DFT results

Zn₄Pd₁₃La₆ (Im3̄m) / anisotropic Eliashberg theory in r²SCAN / anisotropic Eliashberg T_c (r2SCAN, with any spin-orbit correction): 0.0 K
Ti₃AlN₄ (Pm3̄m) / anisotropic Eliashberg theory in r²SCAN / anisotropic Eliashberg T_c (r2SCAN, with any spin-orbit correction): 13.5 K
Pd₅Sr (P6/mmm) / anisotropic Eliashberg theory in r²SCAN / anisotropic Eliashberg T_c (r2SCAN, with any spin-orbit correction): 0.2 K
Zr₈ZnN₄ (I4/m) / anisotropic Eliashberg theory in r²SCAN / anisotropic Eliashberg T_c (r2SCAN, with any spin-orbit correction): 2.8 K
ZrNb5C4 (C2/m) / anisotropic Eliashberg theory in r²SCAN / anisotropic Eliashberg T_c (r2SCAN, with any spin-orbit correction): 0.9 K
NbZr₃C₄ (R3̄m) / anisotropic Eliashberg theory in r²SCAN / anisotropic Eliashberg T_c (r2SCAN, with any spin-orbit correction): 5.5 K
ZnNi₆MgN₂ (Fm3̄m) / anisotropic Eliashberg theory in r²SCAN / anisotropic Eliashberg T_c (r2SCAN, with any spin-orbit correction): 11.9 K
C49 TiSi2 (Cmcm) / anisotropic Eliashberg theory in r²SCAN / anisotropic Eliashberg T_c (r2SCAN, with any spin-orbit correction): 0.0 K
AlScGe (Cmcm) / anisotropic Eliashberg theory in r²SCAN / anisotropic Eliashberg T_c (r2SCAN, with any spin-orbit correction): 0.1 K
Zr₂ScN₃ (Immm) / anisotropic Eliashberg theory in r²SCAN / anisotropic Eliashberg T_c (r2SCAN, with any spin-orbit correction): 3.9 K
Sc₃SiSe₂ (C2/c) / anisotropic Eliashberg theory in r²SCAN / anisotropic Eliashberg T_c (r2SCAN, with any spin-orbit correction): 0.0 K
Sc4ZnAl3 (Im-3m), spin-orbit: if heavy / anisotropic Eliashberg theory in r²SCAN / anisotropic Eliashberg T_c (r2SCAN, with any spin-orbit correction): 0.0 K
ordered Mg₀.₅Cd₀.₅Ag (Fm3̄m) / anisotropic Eliashberg theory in r²SCAN / anisotropic Eliashberg T_c (r2SCAN, with any spin-orbit correction): 0.0 K
GaZnCa (Imm2) / anisotropic Eliashberg theory in r²SCAN / anisotropic Eliashberg T_c (r2SCAN, with any spin-orbit correction): 0.0 K
Rh₃LaP (P4mm), spin-orbit: if heavy / anisotropic Eliashberg theory in r²SCAN / anisotropic Eliashberg T_c (r2SCAN, with any spin-orbit correction): 0.4 K
Nb₂Ge (I4/mcm), spin-orbit: if heavy / anisotropic Eliashberg theory in r²SCAN / anisotropic Eliashberg T_c (r2SCAN, with any spin-orbit correction): 6.5 K